Computed values

## ordered NaBiS1.5Te0.5 [Cm, monoclinic]
DFT-LDA results
electron effective mass m*: 0.19 m_e

## H2CaCdO2Cl2 [P3m1, trigonal], (1,1) superlattice
DFT (r2SCAN) results
electron effective mass m*: 0.47 m_e

## GaAlO3 [Cm]
revPBE results
volume per atom: 10.5 Å3/atom

## ordered Sc0.5In0.5N [P3m1, trigonal], (3,3) superlattice
DFT (PBEsol) results
mh* (harmonic average over directions): 0.535 m_e